Computed values

the reaction SiH3SiH2* → SiH3* + SiH2* on Si-terminated IrSi(011) (axes b < a < c) precovered with 10.2 F per nm², 1.57 nm² cell
functional: rev-vdW-DF2
remark: this method missed its lab check on clean surfaces' barriers; the surface itself rearranges; the layer rearranges into a lower form than its reference; an adsorbed state may be short-lived; the layer has a lower arrangement that the search missed; counts from the reactant's rearranged layer; the top may be too high, as its layer is in a higher form than the reactant's; the search may have missed a lower arrangement of the layer; may include a further rebuilding of the surface; the barrier may be far too high, as the top wasn't joined to the reactant; no saddle, as the path falls straight to the products
activation energy along the proposed path, from the adsorbed reactant: 1.54 eV